First-principles data

formula; symmetry; system; theory; result
tetragonal Hf2Ti2Nb2Mo3; I4/mmm; -; PBE; net spin moment 0.00 μ_B/atom
tetragonal Ba2Pt3H12; I4/mmm; -; r2SCAN; H Bader charge -0.28 e
trigonal (H3O)MgF3·6H2O; P31c; -; r²SCAN+D3; enthalpy of formation -1.42 eV per atom
hexagonal Tl2W6Te3S3; P-62m; -; r2SCAN; enthalpy of formation -0.31 eV per atom
rhombohedral Ba2YBiO6; R-3; -; r2SCAN; "energy cost of O2 loss 3.94 eV per molecule; mass loss as O2 in the first decomposition step 2.4 %"
trigonal Al3Nb6O11; P-3m1; -; r2SCAN; centroid of the occupied O p-projected density of states -7.39 eV
orthorhombic ZnCrF7; Imma; -; r²SCAN+U; "energy cost of F2 loss 0.96 eV per molecule; mass loss as F2 in the first decomposition step 7.6 %"
monoclinic Na2ZnSn5; C2; -; r2SCAN; "density 5.16 g/cm3; E_hull (compound itself excluded from the hull) -20 meV atom⁻¹; cohesive energy (E_coh) 2.66 eV per atom"
HeCuF3; R-3c; -; r2SCAN; average volume per atom 10.4 Å^3/atom
ThPS; P4/nmm; -; r2SCAN; net spin moment 0.00 μ_B/atom
cubic Ba2AuBi; Fm-3m; -; r²SCAN+rVV10; enthalpy of formation -1.03 eV per atom
monoclinic Na2FeInO4; P2/m; -; r²SCAN+U; enthalpy of formation -1.85 eV per atom
scheelite lithium yttrium tetrafluoride; -; -; the Bethe-Salpeter equation (on r²SCAN's bands); "Eb^BSE (lowest singlet exciton) 2.606 eV; splitting between the lowest singlet and the lowest bright exciton 23 meV; E(first non-dark singlet) − E(S1) 23 meV; total oscillator strength f_tot of the first bright exciton 0.35 per nm³; first bright exciton's oscillator strength in its most strongly absorbed polarisation 0.5 per nm³; energy of the lowest singlet exciton relative to the lowest triplet 141.6 meV"
tetragonal Mg3GeSe4; I4/mmm; -; r²SCAN+rVV10; enthalpy of formation -1.13 eV per atom
hexagonal SrCaCu2P2; P63/mmc; -; HSE06; theoretical E_gap 0.34 eV
rhombohedral TbMg7; R-3m; -; PBE; average volume per atom 23.8 Å^3/atom
La2Pt2O5; P42/m; -; r2SCAN; "density 9.73 g/cm3; E_hull (compound itself excluded from the hull) -41 meV atom⁻¹; cohesive energy (E_coh) 6.09 eV per atom"
tetragonal KCu4Br5; I-4; -; r²SCAN+rVV10; net spin moment 0.00 μ_B/atom
tetragonal KEu2BiO; P4/mmm; -; r2SCAN; "modulus of rigidity (G) 32.4 GPa; Young's modulus (Y) 78 GPa"
monoclinic Ba2CaCuFe2F14; C2/c; -; a test of r²SCAN+U's magnetic order (no splitting calculated); mean altermagnetic spin-splitting energy calculated with the HSE06 hybrid functional 0.000 eV
monoclinic TlF2; P21/c; -; HSE06; theoretical E_gap 2.88 eV
Cu3Au-type TiZn3; -; no spin; r2SCAN; "modulus of rigidity (G) 36 GPa; Young's modulus (Y) 98 GPa"
Pt3Bi2S2; I213; -; PBE; enthalpy of formation -0.34 eV per atom
NbNiSn; F-43m; -; r2SCAN; mismatch between the occupied Ni d states and those of Cu 0.28 eV